Q: What does DFT (r2SCAN) give for an O atom (bonded to 2 Ga and 2 Zn; 2.64 Å from the defect) at an O vacancy (charge 0; the missing O was bonded to 1 In, 1 Ga and 2 Zn; nearest metals In at 1.6 Å, Zn at 1.8 Å, Ga at 2.3 Å, Zn at 2.8 Å and Ga at 3.4 Å) in amorphous InGaZnO4 (cooled at 270 K/ps) (remark: not checked against measurements; a learned potential made the glass; with the core hole its sign may differ)?
A: The initial-state oxygen 1s core-electron binding energy minus its mean value in the film without defects is 1.12 eV and the O 1s BE shift (initial state only, same atom, defective minus pristine) is 0.26 eV.

Task: estimate the DFT (r2SCAN) result for an O atom (bonded to 3 In; 2.88 Å from the defect) at interstitial H (charge -1; as a hydroxyl; nearest metals In at 2.6 Å, In at 2.7 Å, In at 2.8 Å, In at 2.8 Å and In at 3.1 Å) in am-In2O3 (remark: such values missed their lab check; a learned potential made the glass; it may ionize in a larger cell; metals trap two of the electrons, and in HSE06 such forms are almost never as stable as charge +1; includes a lasting rearrangement of the glass).
Answer: ¹⁷O quadrupolar coupling constant C_Q 5.37 MHz and electric-field-gradient (EFG) asymmetry η 0.15

Task: estimate the RPBE on PBEsol geometries result for 1/2⟨111⟩ edge dislocation with an O interstitial in Ta in Im-3m (1/2⟨111⟩(110) slip system, dislocation line along ⟨112⟩, one defect every 8.0 Å along the dislocation) (remark: the same calculation in r2SCAN missed its lab check; may be wrong, to judge by measurements).
Answer: binding energy to the dislocation (positive = attractive) 0.24 eV

Q: What does r2SCAN+rVV10 give for Pca2₁ Hf0.5Zr0.5O2 with Mg on 3.12% and W on 3.12% of the cation sites (fully relaxed, single Hf15Zr15MgWO64 SQS)?
A: The calculated density is 8.209 g/cm³ and the effective polar vibrational mode frequency is 305 1/cm.

Q: What does harmonic transition-state theory on r2SCAN+rVV10//rev-vdW-DF2 give for the reaction Ru(CO)4* → Ru(CO)3* + CO* on Al-terminated RuAl(100) precovered with 3.7 C2H5 per nm² (A = 1.07 nm²) (remark: the same calculation in rev-vdW-DF2 missed its lab check on clean surfaces' barriers; the layer rearranges into a higher form than its reference, and a lower one may exist; may be too fast, as any rise to the separated fragments isn't counted)?
A: The common logarithm of the reaction probability per surface collision from the gas phase at 300 °C, layer blocking not included is 0.0.

Q: What does PBEsol (partly with r2SCAN force constants) + T-matrix and Boltzmann transport give for a C-for-P substitution in zinc-blende AlP (q = -1, without phonon-carrier scattering) (remark: the same calculation in r2SCAN missed its lab check on dopants that give free carriers; the defect's scattering is probably a little low)?
A: The κL at 300 K with 1 × 10¹⁷ defects/cm³ is 82.6 W m-1 K-1, the κph (T = 300 K, n_def = 1 × 10¹⁸ cm⁻³) is 82.2 W m-1 K-1, the κph (T = 300 K, n_def = 1 × 10¹⁹ cm⁻³) is 78.7 W m-1 K-1, the kph (300 K, defect conc. 1e20 cm⁻³) is 60.2 W m-1 K-1 and the κ_lat(300 K) at a defect concentration of 1×10²¹ cm⁻³ is 29.9 W m-1 K-1.

Q: What does rev-vdW-DF2 give for the band of the Ge-H stretch of GeH bonded to Ge and two Si (one mode per cell) at the reacting site after the step SiH3CH3(g) → SiH2CH3* + H* (at the two atoms of one dimer (bare Ge and bare Ge)) on otherwise hydrogen-saturated 2×1 silicon (001) surface (simulation cell of 2.4 nm²) (remark: the product may have lower forms)?
A: The harmonic vibrational wavenumber ν̃ is 1973 1/cm.

Task: estimate the r2SCAN on HSE06 geometries result for a vacancy of B next to a vacancy of N in h-BN in P63/mmc (at the measured lattice, charge -1, spin 1/2, about C2v symmetry, nucleus: B with 3 N at 1.39 to 1.47 Å, 1.39 Å from the atom with the most spin, mean of 2 alike) (remark: in a test radical the isotropic part was over 25% off the all-electron value).
Answer: ¹¹B Fermi contact term A_iso -11.6 MHz and axial part b of the boron-11 hyperfine tensor (where A∥ = a + 2b) 3.28 MHz

Q: What does DFT (r2SCAN) give for wurtzite-structure GaN containing 8.33 at.% magnesium and 4.17 at.% niobium relative to total cations (fully relaxed, single Ga42Mg4Nb2N48 SQS) (remark: not checked against measurements)?
A: The a-axis length is 3.210 angstrom and the lattice constant c is 5.202 angstrom.

Task: estimate the r2SCAN+rVV10 result for wurtzite-type Al0.75Sc0.25N substituted with calcium on 18.8% of the cation sites and compensating nitrogen vacancies on 6.25% of the nitrogen sites (fully relaxed, single Al27Sc12Ca9N45 SQS).
Answer: mean Born effective charge of nitrogen at right angles to the c axis -2.75 e and Z*33(N), mean, with axis 3 along c -3.09 e

Task: estimate the r2SCAN+rVV10//rev-vdW-DF2 result for the CH3CHC/Mo(321) adsorption system (remark: the same calculation in rev-vdW-DF2 missed its lab check).
Answer: ΔE_form (ref. CH4(g) and H2(g)) 1.70 eV

Q: What does PBE0-D3(BJ) give for the gas-phase reaction [Mg(OtBu)2]2 → 2 Mg(OtBu)2 (remark: not checked against measurements)?
A: The enthalpy of dissociation at 298 K is 304.2 kJ mol⁻¹ and the entropy change of the reaction at 298 K and 1 bar is 195 J/(mol K).

Q: What does harmonic transition-state theory on RPBE//rev-vdW-DF2 give for the surface reaction CH3CCHCCH_ads → CH3CCHC_ads + CH_ads at the Ni/Si-terminated (111) surface of NiSi?
A: The log10 kf(200 °C) in s⁻¹ is -2.9, the log10 kf(300 °C) in s⁻¹ is 0.0, the log10 kf(400 °C) in s⁻¹ is 2.0 and the common logarithm of the rate constant of the back reaction in s⁻¹ per site, at 300 °C and unit coverages is 1.0.

Task: estimate the DFT-PBEsol result for Mg-doped wurtzite ZnO with Mg on 25% of cation sites (fully relaxed, single Zn36Mg12O48 SQS) (remark: not checked against measurements).
Answer: √(C33^D/ρ) 6.61 km s⁻¹

Task: estimate the HSE06 on r2SCAN geometries result for an O atom (bonded to 4 In; 2.68 Å from the defect) at an O vacancy holding two H (charge +2; as one H on metal and a hydroxyl; the missing O was bonded to 4 In; nearest metals In at 2.1 Å, In at 2.2 Å, In at 2.3 Å, In at 2.3 Å and In at 3.4 Å) in amorphous oxide with a metal composition of In:Ga:Zn = 10:1:1 (remark: such values missed their lab check; a learned potential made the glass).
Answer: ¹⁷O quadrupolar coupling constant C_Q -2.11 MHz

Task: estimate the r2SCAN+rVV10 result for the reaction Ga (second layer) + Si (top layer) → Ga (top layer) + Si (second layer) (direct exchange between the top two layers; the two bonded atoms swap places directly, with no adatom or vacancy to help) on clean Si(001)-2×1, strained by +3.0% in its plane (2.51 nm² cell) (remark: a bare dimer is flat rather than buckled in some state; on this stretched face a flat dimer may be lower; other bonds change too).
Answer: ΔE_ZPE of the reaction 0.01 eV

Q: What does LDA on PBEsol geometries give for a random distribution of interstitial oxygen in WSi2 in I4/mmm (12.2 defects per 100 lattice sites)?
A: The DOS at EF is 0.17 states/(eV atom).

Task: estimate the r2SCAN+rVV10 result for wurtzite-structure AlN containing 16.7 at.% magnesium and 16.7 at.% hafnium relative to total cations (fully relaxed, single Al32Mg8Hf8N48 SQS) (remark: this method missed its lab check).
Answer: optical dielectric constant normal to the c-axis 4.76 and out-of-plane optical dielectric constant (parallel to c) 5.01

Task: estimate the r2SCAN+rVV10//rev-vdW-DF2 result for the PtAl2 (211) surface in Fm-3m (remark: not checked against measurements; the surface reconstructs far from this termination).
Answer: E_surf 1.66 J/m2

Q: What does harmonic transition-state theory on rev-vdW-DF2 give for Ru(CH2CHCH2)* + O* → Ru(CH2CCH2)* + OH* on Ru(0001) (remark: this method missed its lab check on barriers)?
A: The log10 of the forward reaction rate per site in s⁻¹ at unit coverages and 200 °C is -5.1, the log10 of the forward reaction rate per site in s⁻¹ at unit coverages and 300 °C is -2.1, the log10 of the forward reaction rate per site in s⁻¹ at unit coverages and 400 °C is 0.0 and the common logarithm of the rate constant of the back reaction in s⁻¹ per site, at 300 °C and unit coverages is 3.1.

Task: estimate the HSE06 on r2SCAN geometries result for a Zn atom (bonded to 4 O; 3.82 Å from the defect) at interstitial H (charge +1; as a hydroxyl; nearest metals Ga at 2.4 Å, Ga at 2.4 Å, Ga at 2.9 Å, Ga at 3.1 Å and Ga at 3.7 Å) in Ga-Zn-O in the amorphous phase (Ga:Zn at. ratio 1:1) (remark: such values missed their lab check; a learned potential made the glass).
Answer: C_Q (e²qQ/h) of ⁶⁷Zn -13.9 MHz

Q: What does ωB97X-D3(BJ) give for the reactant complex of the gas-phase reaction Si(CH3)3(N(CH3)2) + cyclo[OSiH2OSiH2] → Si(CH3)3(OSiH2OSiH2N(CH3)2) (singlet; second reactant: a molecular model of a siloxane ring of two Si; surface modeled: silica)?
A: The S_rel (298 K, 1 bar, separated reactants as zero) is -192.4 J/(mol K) and the Σq_Hirshfeld (atoms of reactant 1) is 0.28 e.

Task: estimate the DFT (r2SCAN) result for an N dangling bond (backed by two Si) near the interface of Si4O5N2 on Si(001) (4.6 Å into the amorphous Si4O5N2 from interface 2, total charge 0, reaction: N-H → bare N + H on a nearby anion) (remark: one path at one site in one model; not checked against measurements).
Answer: activation energy of the forward reaction 2.70 eV, reverse energy barrier 0.54 eV and EFS − EIS 2.16 eV

Q: What does DFT (r2SCAN) give for a B-for-Si substitution in beta-Si3N4 (Cs geometry, charge q = -1)?
A: The average B–N bond length over 4 bonds to the defect B is 1.620 angstrom and the total spin magnetic moment is 0 μ_B.

Task: estimate the harmonic transition-state theory on rev-vdW-DF2 result for chlorine transfer from adsorbed SiClOC(CH3)(CHC(CH3)(O)) to the Ru/Si-terminated (110) surface of CsCl-structured RuSi (forming SiOC(CH3)(CHC(CH3)(O))* + Cl*) (remark: this method missed its lab check on barriers).
Answer: log10 kf(200 °C) in s⁻¹ 3.8, log10 kf(300 °C) in s⁻¹ 5.7, log10 kf(400 °C) in s⁻¹ 7.0 and common logarithm of the rate constant of the back reaction in s⁻¹ per site, at 300 °C and unit coverages 11.0

Q: What does DFT (LDA) give for layer-doped Pca21 HfO2 (Al cation fraction 12.5%, adjacent cation planes parallel to the ab plane filled in succession, charge compensated by vacancies on 3.12% of the O sublattice) (0 GPa, relaxed Hf28Al4O62 supercell, single domain, 1-axis on the long axis, 3-axis on the polarization vector as defined from cubic fluorite) (remark: not checked against measurements)?
A: The elastic stiffness constant C11 is 336 GPa, the elastic stiffness constant C22 is 392 GPa, the elastic stiffness constant C33 is 398 GPa, the elastic stiffness constant C23 is 137 GPa, the elastic stiffness constant C13 is 104 GPa and the elastic stiffness constant C12 is 137 GPa.

Task: estimate the DD-PBE0 on HSE06 geometries result for the Si self-interstitial in 4H-SiC (4H polytype, charge +3, spin 1/2, about C3v symmetry, nucleus: C with 4 Si at 1.81 to 1.90 Å, 3.64 Å from the atom with the most spin, mean of 3 alike) (remark: this charge is never the stable one).
Answer: ¹³C isotropic hyperfine parameter a_iso 4.21 MHz, axial component b of the carbon-13 hyperfine tensor (A∥ = a + 2b) 0.45 MHz and site spin magnetisation (Voronoi-cell integration) 0.004 electrons

Task: estimate the ωB97M-V//ωB97X-D3(BJ) result for gaseous Sc(SiH3)2 (name: bis(silyl)scandium) (remark: not checked against measurements).
Answer: IE_ad (rearranged cation structure) 6.13 eV

Q: What does r2SCAN on r2SCAN+rVV10 geometries give for the reaction Si-Si + HCl → Si-Cl + H-Si of one molecule with one Si-Si bond in hydrogenated a-SiC containing 42 atom % H (Si40C44H60 supercell) (mean value for 3 representative bonds) (remark: the same calculation in r2SCAN+rVV10 missed its lab check on reaction energies; the glass is a bond-switching model; many such bonds gave no path)?
A: The ΔEr with respect to the isolated gas molecule and the empty glass host (exothermic if < 0) is 0.38 eV.

Task: estimate the r2SCAN+rVV10 result for Ni grown pseudomorphically on Au(110) (remark: this method missed its lab check on wetting; includes a change of the substrate itself; a form with a torn or sheared substrate is lower).
Answer: incremental formation energy per atom of layer 1 vs. unstrained bulk metal (negative values indicate wetting) 0.71 eV, change in surface energy on adding the first monolayer, relative to the bulk metal 0.96 J/m2, mean adatom binding energy in the first ML, gas-phase atom reference (positive = bound) 4.14 eV and E_buried − E_overlayer per film atom, for the first monolayer under the top substrate layer -0.13 eV

Task: estimate the HSE06 on r2SCAN+rVV10 geometries result for an antiparallel bilayer of boron phosphide on WS2 in AbA Cb stacking (anion positions in capital letters, lowest plane first, strained to remove the lattice mismatch) (remark: not checked against measurements).
Answer: theoretical electronic band gap 1.29 eV

Q: What does rev-vdW-DF2//r2SCAN+rVV10 give for the removal of one surface atom as AlBr(g) on Al(111) slab, initially bare, with Br surface coverage of 3.6 atoms per square nanometre (cell area 0.83 nm²) (remark: not checked against measurements; an upper bound)?
A: The energy required for removal at the least strongly held site found, any ligands being taken from the surface is 1.86 eV.